Calculated properties

HSE06@PBE predicts that HgS2Zn in #8 (-3% uniaxial strain along [010]) has a calculated band gap of 1.36 eV.
rVV10 gives Bi5SbSe2Te7 in #156 (+1% biaxial strain in the (0001) plane, other dimensions held) (remark: doubtful: the gap is so narrow that the bands may be crossed or inverted) a calculated band gap of 0.06 eV.
GFN1-xTB (tight binding) gives Ge3Si in #115 (-2% biaxial strain in the (001) plane) a calculated band gap of 0.00 eV.
r2SCANh predicts that GaInO6Sc2 in #164 (+0.75% uniaxial strain along [0001]) has a calculated band gap of 3.34 eV.